Crystal & Theory & Remark & d_min(Hf–N), adsorbate Hf to surface N [Å] & Shortest hafnium-hafnium bond from adsorbate to surface [Å] & d_min(N–Hf), adsorbate N to surface Hf [Å] & d_min(C–Hf), adsorbate C to surface Hf [Å] & Longest hafnium-nitrogen bond length in the adsorbate [Å] & Longest carbon-nitrogen bond length in the adsorbate [Å] \\
\hline
Hf(HN(CH3)2)(N(CH3)2)(NH2)Cp adsorbed on Hf/N-terminated HfN(100) & rev-vdW-DF2 & some starts fell apart, so it may be short-lived & 2.12 & 3.06 & 2.29 & 2.38 & 2.56 & 1.48 \\